Calculated properties

Task: estimate the HISS result for Ga_Al point defect close to the interface of amorphous Al2O3 on amorphous InGa3Zn2O8 (4.8 Å into the amorphous Al2O3 from interface 2, at a site bonded to 5 O, Fermi level at the VBM of amorphous InGa3Zn2O8, against α-Ga and fcc Al) (remark: one site in one model; a hybrid's energy for a metal is a doubtful reference; not checked against measurements).
Answer: formation energy (charge 0) 2.96 eV